Crystal, Symmetry, Functional, Volume [Å³ per atom]
C2H12Ga2N2, P21/c, rVV10, 9.5
Cu₂HgSnSSe₃, Cm, DFT-PBEsol, 23.3